| Formula | Symmetry | Method | Average interband dielectric loss factor ε″ over the 800–2500 nm band |
|---|---|---|---|
| MoFe$_2$Ni | I-4m2 | r2SCAN meta-GGA | 40 |